Calculated properties

According to GGA-PBEsol, rhombohedral HfTi3S8 (space group R-3m, rhombohedral) has a volume of 19.4 Å³/atom.